Calculated properties

Formula	Space group	Functional	Frequency of the most intense Raman mode [cm⁻¹]	Percent area of the most intense Raman band	Raman scattering efficiency of the most intense mode [×10⁻⁹ per cm per sr]	Total Raman scattering efficiency [×10⁻⁹ per cm per sr]	Directionally averaged high-frequency permittivity
wolframite-type MgMoO4	-	DFT-r2SCAN	903	27	690	2500	4.49
Sn2IF3	C2221	DFT-r2SCAN	55	32	630	2000	4.48